DFT results

ordered Mg$_{0.5}$Cd$_{0.5}$Te$_{0.5}$Se$_{0.5}$ in P4/mmm, tetragonal, 1/1 superlattice by PET-OMAD-S (machine-learned potential) -> shear modulus (Hill average) 30.21 GPa, Young's modulus (Hill average) 77.59 GPa, elastic constant C11 94.95 GPa, elastic constant C12 48.00 GPa, elastic constant C13 32.79 GPa, elastic constant C33 123.3 GPa
zinc-blende ZnSe by BLYP -> shear modulus (Hill average) 23.92 GPa, Young's modulus (Hill average) 61.09 GPa, elastic constant C44 32.25 GPa, transverse speed of sound in a polycrystal 2.249 km/s, elastic Debye temperature 253.9 K; vs measured: shear modulus = 29 GPa (polycrystal, 298 K), Young's modulus = 70.3 GPa, C44 = 40.6 GPa (zinc blende), transverse speed of sound = 2.46 km/s, Debye temperature = 271 K (zincblende, calorimetric, low-temperature limit)
ordered Sn$_{0.5}$Si$_{0.5}$O$_{2}$ in I$\bar{4}$m2, tetragonal by DFT-PBEsol -> shear modulus (Hill average) 70.99 GPa, Young's modulus (Hill average) 189.1 GPa, elastic constant C11 294.1 GPa, elastic constant C12 117.3 GPa, elastic constant C13 145.7 GPa, elastic constant C33 282.4 GPa
RhPtAg in P2/m, 1 + 1 superlattice by MACE-MPA-0 (machine-learned potential) -> shear modulus (Hill average) 61.91 GPa, Young's modulus (Hill average) 165.6 GPa, Poisson's ratio (Hill average) 0.337, longitudinal speed of sound in a polycrystal 4.206 km/s, transverse speed of sound in a polycrystal 2.084 km/s, elastic Debye temperature 277.8 K
ordered In$_{0.5}$Ga$_{0.5}$VO$_{4}$ in P$\bar{1}$, triclinic, 2/2 superlattice by PET-MAD-S 1.6 (machine-learned potential) -> shear modulus (Hill average) 65.96 GPa, Young's modulus (Hill average) 170.9 GPa, Poisson's ratio (Hill average) 0.296, longitudinal speed of sound in a polycrystal 6.446 km/s, transverse speed of sound in a polycrystal 3.471 km/s, elastic Debye temperature 527.3 K
ordered Mo$_{0.5}$W$_{0.5}$Ni$_{3}$ in P4/mmm, tetragonal, 1/1 superlattice by MACE-MPA-0 (machine-learned potential) -> shear modulus (Hill average) 77.11 GPa, Young's modulus (Hill average) 206.6 GPa, elastic constant C11 331.6 GPa, elastic constant C12 137.3 GPa, elastic constant C13 184.3 GPa, elastic constant C33 257.6 GPa
Br$_{2}$F$_{4}$HfRb$_{2}$ in C2/m, monoclinic by PET-MAD-S 1.6+D3(BJ) (machine-learned potential) -> shear modulus (Hill average) 8.31 GPa, Young's modulus (Hill average) 21.62 GPa, highest zone-centre vibration of the computed cell 559.6 cm⁻¹, Poisson's ratio (Hill average) 0.301, longitudinal speed of sound in a polycrystal 2.520 km/s, transverse speed of sound in a polycrystal 1.345 km/s
I$_{2}$Pb$_{3}$SSe in P2/m, monoclinic, 2/2 superlattice by PET-MAD-S 1.6 (machine-learned potential) -> shear modulus (Hill average) 8.72 GPa, Young's modulus (Hill average) 22.40 GPa, Poisson's ratio (Hill average) 0.284, longitudinal speed of sound in a polycrystal 2.135 km/s, transverse speed of sound in a polycrystal 1.172 km/s, elastic Debye temperature 116.9 K
Ir$_{4}$Sb$_{4}$ScTa$_{2}$Y in Pm, monoclinic, 1/1 superlattice by PET-MAD-S 1.6 (machine-learned potential) -> shear modulus (Hill average) 59.47 GPa, Young's modulus (Hill average) 155.2 GPa, highest zone-centre vibration of the computed cell 236.5 cm⁻¹, Poisson's ratio (Hill average) 0.305, longitudinal speed of sound in a polycrystal 4.285 km/s, transverse speed of sound in a polycrystal 2.271 km/s
ordered CoAl$_{0.5}$Ga$_{0.5}$Ge in Pmc2$_{1}$, orthorhombic, 1/1 superlattice by PET-OMat-S (machine-learned potential) -> shear modulus (Hill average) 59.21 GPa, Young's modulus (Hill average) 151.2 GPa, highest zone-centre vibration of the computed cell 362.2 cm⁻¹, Poisson's ratio (Hill average) 0.277, longitudinal speed of sound in a polycrystal 5.337 km/s, transverse speed of sound in a polycrystal 2.963 km/s
AgGaS$_{2}$ (silver gallium disulfide) in P$\bar{4}$m2, tetragonal by DFT-r2SCAN -> shear modulus (Hill average) 22.22 GPa, Young's modulus (Hill average) 60.19 GPa, elastic constant C11 113.1 GPa, elastic constant C12 31.15 GPa, elastic constant C13 58.09 GPa, elastic constant C33 103.0 GPa; vs measured: AgGaS2 (I-42d): shear modulus = 19 GPa, Young's modulus = 52 GPa
CoFe$_{2}$Pt$_{3}$ in P4/mmm, tetragonal by EAM (force field) -> shear modulus (Hill average) 60.10 GPa, Young's modulus (Hill average) 165.2 GPa, elastic constant C11 328.0 GPa, elastic constant C12 151.1 GPa, elastic constant C13 199.5 GPa, elastic constant C33 234.6 GPa
ordered Fe$_{3}$Si$_{0.5}$Ge$_{0.5}$ in P$\bar{4}$m2, tetragonal, 2/2 superlattice by DFT-PBEsol -> shear modulus (Hill average) 90.94 GPa, Young's modulus (Hill average) 234.0 GPa, Poisson's ratio (Hill average) 0.286, longitudinal speed of sound in a polycrystal 6.163 km/s, transverse speed of sound in a polycrystal 3.371 km/s, elastic Debye temperature 498.7 K
Y3PTe2 in P-3m1 by MACE-MPA-0 (machine-learned potential) -> shear modulus (Hill average) 37.40 GPa, Young's modulus (Hill average) 94.50 GPa, elastic constant C11 120.8 GPa, elastic constant C12 33.74 GPa, elastic constant C13 50.38 GPa, elastic constant C33 89.84 GPa
AlCoNiTa in P3m1, trigonal, 3/3 superlattice by EAM (force field) -> shear modulus (Hill average) 21.29 GPa, Young's modulus (Hill average) 60.61 GPa, Poisson's ratio (Hill average) 0.423, longitudinal speed of sound in a polycrystal 4.030 km/s, transverse speed of sound in a polycrystal 1.470 km/s, elastic Debye temperature 207.6 K
Ni2ZrTi in C2/m, 2 + 2 superlattice by EAM (force field) (remark: doubtful: it relaxed to a cell whose proportions differ from the given one's by over 8%) -> shear modulus (Hill average) 42.35 GPa, Young's modulus (Hill average) 113.9 GPa, Poisson's ratio (Hill average) 0.345, longitudinal speed of sound in a polycrystal 5.022 km/s, transverse speed of sound in a polycrystal 2.443 km/s, elastic Debye temperature 331.3 K
ordered HfCuSn$_{0.5}$Si$_{0.5}$P in P$\bar{4}$m2, tetragonal by PET-MAD-S 1.6 (machine-learned potential) -> shear modulus (Hill average) 73.36 GPa, Young's modulus (Hill average) 185.1 GPa, elastic constant C11 240.6 GPa, elastic constant C12 97.03 GPa, elastic constant C13 77.20 GPa, elastic constant C33 192.6 GPa
Pt2Ge2TeSe in P21, 2 + 2 superlattice by PET-MAD-S 1.6 (machine-learned potential) -> shear modulus (Hill average) 66.55 GPa, Young's modulus (Hill average) 168.6 GPa, highest zone-centre vibration of the computed cell 234.2 cm⁻¹, Poisson's ratio (Hill average) 0.267, longitudinal speed of sound in a polycrystal 4.488 km/s, transverse speed of sound in a polycrystal 2.530 km/s
Ir$_{4}$Y$_{3}$Zr in P4/mmm, tetragonal by PET-OMAD-S (machine-learned potential) -> shear modulus (Hill average) 45.42 GPa, Young's modulus (Hill average) 123.3 GPa, elastic constant C11 179.6 GPa, elastic constant C12 122.3 GPa, elastic constant C13 125.8 GPa, elastic constant C33 198.3 GPa